First-principles data

hydroxylated α-cristobalite SiO₂(101) (single silanols, 4.9 OH/nm²), band of the O-H stretch of OH bonded to Si (one mode per cell) at the reacting site before the step O-SiMe3* + SiCl4 → O-SiCl3* + SiMe3Cl (earlier: SiMe3(NMe2) binds at O-H and loses NMe2 as HNMe2), cell area 1.6 nm²
functional: r2SCAN+rVV10
remark: such values missed their lab check in r2SCAN+rVV10
harmonic wavenumber: 3783 cm-1
anharmonic wavenumber (Morse estimate): 3594 cm-1
harmonic wavenumber with D in place of H: 2755 cm-1